SiHMe3 adsorbed on amorphous Al2O3 with 7.2 F per nm², 0.90 intact molecules per nm² by r2SCAN+rVV10 (remark: one small patch, and a learned potential made the glass; the surface is metastable, as it has a lower form) => closest bonding distance of adsorbate H to surface Al 1.82 Å, largest Si-H bond length change upon adsorption 0.045 Å, largest Si-C bond length change upon adsorption -0.020 Å